Calculated properties

interstitial O near the a-ZrO2/a-SiO2 interface, 0.6 Å into the amorphous ZrO2 from interface 1, bonded to 2 O at charge +2, bonded to 2 Si + 1 Zr at charge -2 | HSE06 (remark: one site in one model; a metastable level; the defect moves or rebonds away from this site; this method missed its lab check; includes rebonding) | vertical charge transition level above the VBM of amorphous ZrO2 (charge +1 → 0) 3.40 eV | energy gained by relaxing the defect in charge state 0 from the geometry of charge state +1 1.83 eV | configuration coordinate displacement ΔQ for the +1/0 transition 15.7 amu^½ Å
interstitial H near the interface of amorphous ZrO2 on amorphous Al2O3, 1.9 Å into the amorphous ZrO2 from interface 2, bonded to 1 O at charge +1, bonded to 2 Zr at charge -1 | HSE06 (remark: one site in one model; a metastable level; the glass itself may hold the carrier; the H stays a proton, with its electrons on the stack's own atoms; this method missed its lab check; includes rebonding) | vertical charge transition level above the VBM of amorphous ZrO2 (charge +1 → 0) 5.21 eV | energy gained by relaxing the defect in charge state 0 from the geometry of charge state +1 0.84 eV | vertical charge transition level above the VBM of amorphous ZrO2 (charge 0 → +1) 3.42 eV | energy gained by relaxing the defect in charge state +1 from the geometry of charge state 0 0.95 eV | configuration coordinate displacement ΔQ for the +1/0 transition 5.8 amu^½ Å